| Formula | Symmetry | Case | Theory | Remark | Result |
|---|---|---|---|---|---|
| amorphous Al2O3 on an amorphous SiO2 substrate | - | O vacancy (charge +2; 2.6 Å into the amorphous Al2O3 from the interface; nearest its centre are O at 1.9 Å, Al at 2.0 Å and O at 2.3 Å) in a stack | PBEsol on HSE06 geometries | atoms' shifts narrowly missed their lab check; one small model of the interface | defect-induced O 1s XPS binding energy shift in the initial-state approximation for the one atom of the higher-valued of 2 types located 3.2 Å from the center of the defect 1.25 eV; initial-state O 1s binding energy shift due to the defect, for a single atom 3.3 Å from the defect centre 0.97 eV; defect-induced ΔE_B(Al 2p) (initial state, one atom 3.4 Å from the defect center, lower of 2 distinct values there) 0.78 eV; defect-induced Al 2p XPS binding energy shift in the initial-state approximation for the one atom of the higher-valued of 2 types located 3.4 Å from the center of the defect 0.94 eV; initial-state O 1s binding energy shift due to the defect, for a single atom 3.4 Å from the defect centre 0.65 eV |
| hexagonal vanadium disilicide (VSi2) | P6222 | point defect S_i, ground-state configuration, S adjacent to 4 Si and 4 V, for H2S reacting to give dissolved S and free H2 | r2SCAN+rVV10 on rescaled r2SCAN geometries | not checked against measurements | heat of solution without zero-point correction 5.41 eV; solution energy including r2SCAN zero-point energy 5.34 eV |
| the reaction W(cyclo[CCHCHCHCHCH])(C6H6)* → W(C6H6)* + cyclo[CCHCHCHCHCH]* on W(110) | - | - | harmonic transition-state theory on r2SCAN+rVV10//rev-vdW-DF2 | the same calculation in rev-vdW-DF2 missed its lab check on barriers; an adsorbate's ring lies on the surface, and has nearly left its metal | log10 of the forward rate constant in s⁻¹ at 200 °C 0.7; log10 of the forward rate constant in s⁻¹ at 300 °C 3.0; log10 of the forward rate constant in s⁻¹ at 400 °C 4.6; log10(k_rev/s⁻¹) at 300 °C, per site at unit coverages 4.4 |
| hydroxylated bixbyite Y2O3(111), with 3.1 bridging OH per nm² | - | reaction O-H* + AlMe3 → O-AlMe2* + CH4 (first ligand exchange), 1.94 nm² cell | HSE06-D3(BJ)//r2SCAN+rVV10 | r2SCAN+rVV10 missed its lab check on barriers; a lower path may exist | energy barrier measured from the adsorbed state 1.51 eV; apparent activation energy (TS relative to the separated reactants) -1.42 eV; barrier for the back reaction of the adsorbed products 0.88 eV |
| a-SiO_x with x = 1.5 (simulation cell: Si44O66) | - | one NH3 molecule, guest stationary in the most stable position of one cell, its centre 2.45 Å from the nearest atom of the empty glass, nearest guest–host pair N–Si at 2.10 Å | r2SCAN+rVV10 | the glass is a bond-switching model | net charge of the molecule from Bader analysis 0.05 e; length of the molecule's longest bond 1.026 Å; largest atomic displacement u_max (glass atoms only) 0.33 Å; strain energy of the glass network 0.63 eV |
| dimerized Si0.5Ge0.5(100)-(2×1) with all dimer atoms singly capped by chlorine | - | etch step H(g) → H (on the site's neighbour Si), with none of the surface's bonds parted (the first reaction of H• near the Si-Si back bond of (*Si)2SiCl2; once the site has reacted with 1 Cl2), near the site: one Si that starts bonded to Si at 2.33, Si at 2.35, Si at 2.35 and Ge at 2.41 Å, 1.22 nm² cell | transition-state theory on RPBE//r2SCAN+rVV10 | r2SCAN+rVV10 missed its lab check on barriers; another bond may react more easily; includes the strain of a crowded layer; one random arrangement of the alloy; semilocal DFT tends to lower or remove radicals' barriers; the saddle may be that of another motion | log10(r/s⁻¹) for barrier crossing per vacant site from the gas at 1 Torr and 25 °C -0.5; log10(r/s⁻¹) for barrier crossing per vacant site from the gas at 1 Torr and 250 °C 2.0; log10(r/s⁻¹) for barrier crossing per vacant site from the gas at 1 Torr and 600 °C 3.3 |
| α-cristobalite SiO2(101) with 4.9 single silanols per nm² | - | band of the O-H stretch of hydrogen-bonded OH bonded to Si (one mode per cell) at the reacting site before the step Zn-O-H* + HfCl4 → Zn-O-HfCl3* + HCl (earlier: ZnMe2 binds at O-H and loses Me as CH4, then H2O replaces the grafted group's Me with OH, releasing CH4), 1.6 nm² cell | DFT (PBEsol) | not checked against measurements; rough, from few k-points | sum of the two in-plane components of the infrared intensity per cell 2000 km/mol |
| single Ir interstitial in amorphous sp² BN | - | averaged over the lowest-energy site in each cell | DD-PBE0 on r2SCAN geometries | not checked against measurements; the glass is a bond-switching model; the guest binds to a flaw of the glass in some cells; an electronic state is unsure; this method may prefer other sites | transition level ε(+2/+1) measured from the VBM 1.12 eV |
| Zn2SnO4 (P4122) with 6.25% Cl substitution for O (3.1×10²¹ cm⁻³) | - | periodic array of neutral dopants, site beside 3 Zn and 1 Sn, at the undoped r2SCAN lattice | r2SCAN meta-GGA | not checked against measurements | average linear lattice strain if the cell were allowed to relax 1.648 %; stress-free strain along c 1.542 %; in-plane lattice strain (⊥ c) on relaxing the cell 1.701 %; lattice strain Δa/a_0 normalised by the number of dopant atoms per unit volume 5.34 Å^3; calculated band gap change due to dopant-induced lattice strain alone -0.201 eV |
| Y interstitial in a-Ta50Si20N30 | - | atom relaxed after insertion at the largest voids, unweighted mean over sites | r2SCAN meta-GGA | this method missed its lab check; a learned potential made the glass; other atoms move most in some hops; some hops don't start from their lowest state; an estimate, as the glass settled further at some sites; single hops understate the barrier to diffusion | saddle-point solution energy of the lowest-barrier hop vs. bulk Y 1.70 eV |
| the reaction Ru(CH3CH)Cp(CO)2* → RuCp(CO)2* + CH3CH* on Ru(10-11) | - | - | r2SCAN+rVV10//rev-vdW-DF2 | the same calculation in rev-vdW-DF2 missed its lab check; an adsorbate's ring lies on the surface, and has nearly left its metal; a lower path, on which other bonds change too, may exist | E_a from the adsorbed reactant 0.23 eV |
| diamond(111), with one H on each top C atom, after replacing 1.1 H per nm² by Cl | - | cell area 0.88 nm² | rev-vdW-DF2//r2SCAN+rVV10 | r2SCAN+rVV10 missed its lab check on level shifts | vacuum potential energy step change from the unmodified surface, relative to the deep-slab potential 0.42 eV |